Within r²SCAN, hexagonal RbAmO2 [P6_3/mmc, #194] is found to have a spin polarization of the current of 100 %.
Within r2SCAN+rVV10, monoclinic Sr2U3S8 [C2/m, #12] is found to have a spin polarization of the current of 100 %.